Simulation summary

At the DFT (r2SCAN) level, rhombohedral Cd₂ZnTeO₆ (R3, No. 146) shows a minimum Te–O interatomic distance of 1.93 Å, a minimum Zn–O interatomic distance of 2.06 Å and a minimum Cd–O interatomic distance of 2.20 Å.
At the r²SCAN+rVV10 level, Ag(PF6)2 (P-1) shows a minimum P–F interatomic distance of 1.55 Å and a minimum Ag–F interatomic distance of 2.11 Å.
At the r²SCAN+rVV10 level, KLaGa2I6 (R3) shows a minimum La–I interatomic distance of 3.16 Å, a minimum Ga–I interatomic distance of 3.17 Å and a minimum K–I interatomic distance of 3.44 Å.
At the DFT (r2SCAN) level, hexagonal Ti₂V₃Ru (P6₃/mmc, No. 194) shows a nearest-neighbour V–V distance of 2.47 Å, a minimum V–Ru interatomic distance of 2.49 Å and a minimum Ti–V interatomic distance of 2.84 Å.